| Compound | Space group | System | Theory | Result |
|---|---|---|---|---|
| tetragonal In$_{2}$ZnO$_{4}$ | P4$_{1}$22, no. 91 | - | r²SCAN | atomic volume 12.6 Å³/atom |
| orthorhombic Al$_{2}$Fe$_{3}$Mn | Cmmm, no. 65 | neutral missing Mn atom (v$_{\mathrm{Mn}}$) | r²SCAN | ΔM$_{tot}$ per vacancy -2.61 Bohr magnetons |
| orthorhombic GaZn$_{2}$O$_{2}$N | Cmc2$_{1}$, no. 36 | Co interstitial defect (Co$_{\mathrm{i}}$) | the study of a defect (r2SCAN, against HSE06's band edges) | E$_{form}$ (mid-gap Fermi level, growth conditions favoring the defect) 3.15 eV; ΔE$_{f}$ of the interstitial (E$_{F}$ at mid-gap, μ of the pure element) 2.50 eV |
| orthorhombic FeCrP | Pnma, no. 62 | - | r²SCAN | density 6.71 g/cm^3; energy above the convex hull of competing phases -129 meV/atom; cohesive energy per atom 4.35 eV/atom |
| monoclinic V$_{3}$GaO$_{8}$ | Cm, no. 8 | - | HSE | calculated E$_{g}$ 2.19 eV |
| Zr2GeAsTe2 | P-4m2 | - | r2SCAN+rVV10 | atomic volume 23.7 Å³/atom |
| ZnHfN2 | P3m1 | - | HSE | calculated E$_{g}$ 3.37 eV |
| orthorhombic Zr$_{2}$O$_{9}$P$_{2}$ | Cmce, no. 64 | - | r2SCAN+rVV10 | magnetic moment per atom 0.00 μB/atom |